| crystal | symmetry | system | experiment | functional | result |
|---|---|---|---|---|---|
| trigonal AlBN2 | P3m1 | (11-20) face, film thickness 7.1 Å | - | r²SCAN+rVV10 | ionization potential 5.18 eV |
| tetragonal rutile SnO2 | - | (100) face, film thickness 7.2 Å | bulk SnO2 (rutile, P42/mnm): band gap = 3.59 eV | HSE06@PBE | calculated E_g^dir 3.320 eV |
| monoclinic PdPt3Ge4 | Pm | - | - | SevenNet-l3i5 (machine-learned potential) | Voigt–Reuss–Hill shear modulus 25.13 GPa; VRH Young's modulus 70.79 GPa; Γ-point frequency of the computational cell's topmost phonon branch 213.8 1/cm; alloy formation enthalpy from the Pnma parent compounds PtGe and PdGe -5.871 meV per atom; Hill-averaged Poisson ratio 0.408; speed of sound (longitudinal, polycrystalline) 3.667 km/s |
| trigonal MnFe2 | P-3m1 | - | - | MEAM (force field) | C44 68.32 GPa; Hill-averaged Poisson ratio 0.283; speed of sound (longitudinal, polycrystalline) 5.778 km/s; shear sound speed (polycrystalline) 3.180 km/s; elastic-constant Debye temperature T_D 462.6 K |
| monoclinic Sn2Si3GeN8 | Pm | - | - | PBEsol+D3(BJ) | calculated maximum gap around the Fermi energy 2.174 eV; calculated electronic gap between occupied and empty levels 2.174 eV |
| In2AlN3 | Cmc21 | (100) surface, 15.3 Å film | - | GGA-PBEsol | ionization potential 5.31 eV |
| ilmenite-type ZnSnO3 | R-3 | (10-11) surface, 8.9 Å film | - | PBE+D3(BJ) | ionization potential 6.78 eV |
| chalcopyrite CuInSe2 | I-42d | (110) face, film thickness 8.2 Å | CuInSe2 (chalcopyrite, I-42d): electron affinity = 4.58 eV (300 K) | GGA-PBE | electron affinity χ 4.24 eV |